[DFT (r2SCAN)] ZnInGaO4 [R3m], As dopant on an O site, modeled as an ordered structure, defect of charge -1 at the oxygen site surrounded by 1 Ga and 3 Zn atoms: minimum principal value of the onsite force-constant tensor Φ_ii of the arsenic atom = 15.7 eV/Å², middle eigenvalue of the on-site force-constant matrix of As = 17.0 eV/Å², As self-force constant along the stiffest principal axis = 17.1 eV/Å²